Calculated properties

compound & system & method & remark & result \\
\hline
a-SiO$_2$ slab with a surface OH concentration of 4.1 per nm² & reaction O-SiMe2Cl* + H2O → O-SiMe2(OH)* + HCl (co-reactant's ligand exchange; following O-H* + SiMe2Cl2 → O-SiMe2Cl* + HCl; the grafted Si is bonded to one O of the surface), simulation box cross-sectional area: 1.45 nm2 & HSE06-D3(BJ)//r2SCAN+rVV10 & one patch of a glass that a learned potential made & calculated electronic gap of the thin slab model with its surface states prior to the reaction step 7.04 eV; E$_{HOMO}$ − E$_{vac}$ of the slab before the reaction step -8.52 eV; lowest unoccupied energy level of the starting slab with respect to vacuum -1.48 eV; calculated thin-slab band gap with surface states for the activated complex 5.87 eV; calculated thin-slab E$_g$ including surface states after reaction and desorption of any gaseous byproduct 6.68 eV; energy of the slab's highest occupied state with respect to vacuum after reaction and desorption of any gaseous byproduct -8.13 eV \\
F-terminated Si(110) (one F per surface Si atom) & etch step (*Si)(*SiF)2SiF + Cl(g) → (*Si)(*SiF)SiClF + *SiF• (Cl• breaking the Si-Si chain bond), simulation box with 1.25 nm² in-plane area & HSE06-D3(BJ)//r2SCAN+rVV10 & its k-points omit Γ, so the gap may be too wide; other bonds change too; the saddle covers only a later part of the step; the saddle may be that of another motion & calculated electronic band gap of the thin slab in the transition structure, with surface states included 0.55 eV \\